First-principles data

Calculations on the bound N–vacancy pair, with the vacancy on the Al site, in Ni3Al (trinickel aluminide) (space group Pm-3m) (N coordinated to 5 Ni, one Ni atom shifted from its own site onto the Al sublattice) with RPBE on rescaled r2SCAN geometries (remark: not checked against measurements; run without spin, though r2SCAN would give the crystal moments) yield a binding energy of interstitial nitrogen to the vacancy excluding ZPE (positive for attraction) of 0.42 eV and an E_b(N–vacancy) for interstitial N (positive = bound, incl. r²SCAN ZPE) of 0.42 eV.